Calculated properties

Formula; Space group; System; Theory; Result; observed
W2MoSi6; C2/m, #12; -1.2% uniaxial strain along [001]; PBE; average volume per atom 13.5 Å³/atom; -
Fe4Co2PtNi; Amm2, #38; -; PET-OMat-S (machine-learned potential); bulk elastic modulus 181 GPa; -
PdPb2; I4/mcm; -0.5% biaxial strain in the (001) plane; r²SCAN; calculated energy band gap 0.00 eV; unstrained PdPb2 (C16, I4/mcm): band gap = 0 eV (a metal, no gap)
MgSiAs2; R-3m, #166; +2% biaxial strain in the (0001) plane; PBEsol; εzz (z normal to the (0001) plane) -1.538 %; -